First-principles data

With PBEsol, we obtain for a neutral tin vacancy (next to 6 Se) in a sheet of Sn3SSe5 (pure-element reservoirs, 27-atom supercell) (remark: doubtful) a defect formation energy of 4.02 eV.